First-principles data

compound; case; functional; remark; result
H_i in amorphous InGaZnO₄ with a low mass density of 5.53 g/cm³; mean over samples, Fermi level at the conduction band minimum, against ½H₂; HISS; "a learned potential made the glass; not checked against measurements"; "formation energy at the most stable site (charge +1) -0.75 eV; formation energy at the most stable site (charge -1, counting only the hydride at -1) 0.09 eV"
vacant O site in amorphous In–Ga–Zn oxide (In:Ga:Zn = 4:1:1); simulation cell of 174 atoms, sample ID 7, Fermi level at the conduction band bottom, energies vs. ½O₂; DD-PBE0; "a learned potential made the glass; not checked against measurements"; formation energy at the most stable site (charge +2) 2.39 eV
interstitial hydrogen in amorphous indium gallium zinc oxide (In:Ga:Zn = 1:3:6); simulation cell of 154 atoms, sample ID 5, Fermi level at the conduction band bottom, energies vs. ½H₂; r2SCAN; "a learned potential made the glass; not checked against measurements"; "formation energy at the most stable site (charge +1) -0.95 eV; formation energy at the most stable site (charge -1, counting only the hydride at -1) 0.82 eV"
O-vacancy defect in an a-Ga-Zn-O film composition of Ga:Zn = 5:1 (atomic); simulation cell of 174 atoms, sample ID 1, Fermi level at the conduction band bottom, energies vs. ½O₂; DD-PBE0; "a learned potential made the glass; not checked against measurements"; formation energy at the most stable site (charge 0) 2.87 eV
vacant O site in amorphous In–Ga–Zn oxide (In:Ga:Zn = 1:3:2); simulation cell of 168 atoms, sample ID 1, Fermi level at the conduction band bottom, energies vs. ½O₂; HSE06; "a learned potential made the glass; not checked against measurements; corrected for the glass's own relaxation"; formation energy at the most stable site (charge +2) 2.60 eV
interstitial hydrogen in amorphous indium gallium zinc oxide (In:Ga:Zn = 10:1:1); simulation cell of 177 atoms, sample ID 5, Fermi level at the conduction band bottom, energies vs. ½H₂; r2SCAN; "a learned potential made the glass; not checked against measurements; includes a lasting rearrangement of the glass"; formation energy at the most stable site (charge -1, as a hydroxyl beside two trapped electrons) 0.50 eV
interstitial hydrogen in amorphous indium gallium zinc oxide (In:Ga:Zn = 2:3:1); simulation cell of 174 atoms, sample ID 4, Fermi level at the conduction band bottom, energies vs. ½H₂; DD-PBE0; "a learned potential made the glass; not checked against measurements"; "formation energy at the most stable site (charge +1) -0.69 eV; formation energy at the most stable site (charge -1, counting only the hydride at -1) 0.28 eV"
interstitial hydrogen in amorphous indium gallium zinc oxide (In:Ga:Zn = 2:2:1); simulation cell of 168 atoms, sample ID 5, Fermi level at the conduction band bottom, energies vs. ½H₂; HSE06 (relaxed in HSE06); "a learned potential made the glass; not checked against measurements"; "formation energy at the most stable site (charge +1) -1.26 eV; formation energy at the most stable site (charge -1, counting only the hydride at -1) 0.41 eV"
interstitial hydrogen in amorphous indium zinc oxide (In:Zn = 1:5); simulation cell of 150 atoms, sample ID 6, Fermi level at the conduction band bottom, energies vs. ½H₂; HSE06; "a learned potential made the glass; not checked against measurements; includes a lasting rearrangement of the glass"; formation energy at the most stable site (charge -1, as a hydroxyl beside two trapped electrons) 0.50 eV
interstitial hydrogen in amorphous indium zinc oxide (In:Zn = 2:1); simulation cell of 168 atoms, sample ID 5, Fermi level at the conduction band bottom, energies vs. ½H₂; HSE06 (relaxed in HSE06); "a learned potential made the glass; not checked against measurements; includes a lasting rearrangement of the glass"; formation energy at the most stable site (charge -1, as a hydroxyl beside two trapped electrons) 0.23 eV
interstitial H in amorphous In-Ga-Zn oxide (In:Ga:Zn = 3:2:1); 174-atom sample no. 5, Fermi level at the conduction band minimum, against ½H2; r2SCAN; "a learned potential made the glass; not checked against measurements; includes a lasting rearrangement of the glass"; formation energy at the most stable site (charge -1, as a hydroxyl beside two trapped electrons) 0.42 eV
vacant O site in amorphous In–Ga–Zn oxide (In:Ga:Zn = 1:2:1); simulation cell of 171 atoms, sample ID 3, Fermi level at the conduction band bottom, energies vs. ½O₂; HSE06; "a learned potential made the glass; not checked against measurements"; formation energy at the most stable site (charge 0) 2.59 eV
an O vacancy in amorphous Ga-Zn oxide (Ga:Zn = 1:2); 156-atom sample no. 1, Fermi level at the conduction band minimum, against ½O2; DD-PBE0; "a learned potential made the glass; not checked against measurements"; "formation energy at the most stable site (charge +2) 4.00 eV; formation energy at the most stable site (charge 0) 2.84 eV"
interstitial hydrogen in amorphous indium zinc oxide (In:Zn = 1:1); simulation cell of 162 atoms, sample ID 4, Fermi level at the conduction band bottom, energies vs. ½H₂; HSE06; "a learned potential made the glass; not checked against measurements; corrected for the glass's own relaxation"; formation energy at the most stable site (charge +1) -1.53 eV
interstitial hydrogen in amorphous indium gallium oxide (In:Ga = 1:5); simulation cell of 180 atoms, sample ID 7, Fermi level at the conduction band bottom, energies vs. ½H₂; HISS; "a learned potential made the glass; not checked against measurements"; "formation energy at the most stable site (charge +1) -0.32 eV; formation energy at the most stable site (charge -1, counting only the hydride at -1) 0.07 eV"
O-vacancy defect in an a-In-Ga-O film composition of In:Ga = 1:1 (atomic); simulation cell of 180 atoms, sample ID 2, Fermi level at the conduction band bottom, energies vs. ½O₂; HSE06; "a learned potential made the glass; not checked against measurements"; formation energy at the most stable site (charge 0) 2.54 eV